With r2SCAN, we obtain for Ir$_8$Al (space group I4/mmm) an energy of formation of -0.13 eV per atom.
Calculations on PtSbSe (space group P2$_1$3) with HSE06 (remark: doubtful: it includes the strain energy of another functional's geometry) yield an energy of formation of -0.51 eV per atom.